Calculated properties

compound & symmetry & case & functional & remark & result \\
\hline
Co1 Mo2 W2 & Cm & (010) slab, 9.4 Å thin film & DFT (r2SCAN) & - & density of states within about 0.2 eV of the Fermi energy 0.747 states/eV per atom; DOS spin polarization near E$_F$ 0.29 %; largest atomic spin magnetic moment 1.838 Bohr magnetons \\
cubic RuSe$_2$ & - & neutral Ru antisite on the Se site (RuSe), supercell of 24 atoms, under selenium-rich conditions & DFT (r2SCAN) & - & formation energy E$_f$ 4.91 eV \\
Ni1 O2 Pt1 & R-3m & - & DFT (PBEsol) & not the ground state & density of states within about 0.2 eV of the Fermi energy 0.490 states/eV per atom; mean Fermi velocity ⟨v$_F$⟩ 3.595 10⁵ m/s; DOS spin polarization near E$_F$ 64.53 %; largest atomic spin magnetic moment 0.843 Bohr magnetons \\
BaTlAs & P3m1 & - & DFT (LDA) & - & electron band mass 0.27 m_e \\
Bi1 Ca1 & - & thin film exposing the (10-10) face, ~13 Å thick & rVV10 & - & calculated bandgap 0.00 eV \\
As2 Nb1 & C2/m & Cr at the Nb position (CrNb), doped with 10% chromium & hybrid DFT (HSE06) & doubtful: the moment doesn't fit the electron count, so bands are partly filled on this k-mesh & calculated electronic gap between occupied and empty levels 0.000 eV; total spin magnetic moment of the cell 1.244 Bohr magnetons; largest atomic spin magnetic moment 2.998 Bohr magnetons \\
Ca1 Cu1 Mg1 & P4/nmm & (100) slab, 4.2 Å thin film & DFT (r2SCAN) & - & surface formation energy 0.72 J/m² \\
Au1 Ga3 Ge2 La3 & P-62m & (10-10) slab, 12.6 Å thin film & hybrid DFT (HSE06) & - & electron work function 2.60 eV \\
Ir3 W1 & Pm-3m & neutral O interstitial defect ($\mathrm{O_{i}}$), supercell of 32 atoms, under tungsten-rich conditions & r²SCAN+rVV10 & doubtful: it includes the strain energy of another functional's geometry & formation energy E$_f$ 2.05 eV \\
B1 Ga4 In1 P6 & P1 & neutral P vacancy defect (VP) (site 6 of 6), 24 atoms per supercell, pure elements as reference & DFT (r2SCAN) & - & formation energy E$_f$ 1.77 eV \\
B1 S3 Y4 & Cmmm & - & PET-OMat-S (machine-learned potential) & - & mean atomic volume 20.9 A^3/atom \\
TaTi3Si2Ge2 & Pmm2 & - & vdW-DF-cx & - & density of states within about 0.4 eV of the Fermi energy 0.572 states/eV per atom \\
Al3 As4 In3 P2 & P3m1 & Ge at the P position (GeP) (next to 4 Al), on 1 of 6 sublattice sites & PET-OMat-S (machine-learned potential) & - & substitution energy E$_{sub}$ 1.53 eV \\
Bi1 La1 Y1 & P4/nmm & (100) slab, 4.6 Å thin film & DFT (r2SCAN) & - & average nearest-neighbor distance ⟨d$_{NN}$⟩ 3.256 angstrom; slab thickness d between the centres of the outermost atoms 2.488 angstrom; minimum distance between any two atoms 3.235 angstrom \\
Ag1 O8 Pd4 & C2/m & (110) slab, 5.2 Å thin film & hybrid DFT (HSE06) & - & density of states within about 0.2 eV of the Fermi energy 0.332 states/eV per atom \\
Cd1 Ge1 Pt1 & Pnma & - & DFT (PBEsol) & - & density of states within about 0.4 eV of the Fermi energy 0.329 states/eV per atom \\